Computed values

Formula  Symmetry  Case  Theory  Remark  Result
CdGeP2 chalcopyrite  -  Hf substituting for Cd, substituted fraction x = 1/16  DFT-r2SCAN  -  total spin moment per cell 2 μB; largest atomic spin magnetic moment 0.558 μB
Ca6MoWO12  R-3, rhombohedral  -  PET-MAD-S 1.6 (machine-learned potential)  -  Voigt–Reuss–Hill shear modulus 48.22 GPa; polycrystalline Young's modulus (Hill) 126.8 GPa; elastic stiffness coefficient c11 194.2 GPa; elastic stiffness coefficient c12 72.33 GPa; elastic stiffness coefficient c13 84.19 GPa; elastic stiffness coefficient c33 156.4 GPa
PdSe2  Pa-3  -  DFT-HSE06  doubtful: it includes the strain energy of another functional's geometry  formation energy per atom -0.26 eV atom⁻¹
In8PAs3Sb4  Pm  neutral As-on-Sb antisite (site 4 of 4), 32-atom cell, from the pure elements  r²SCAN+SOC  doubtful: it includes the strain energy of another functional's geometry  E_form -0.29 eV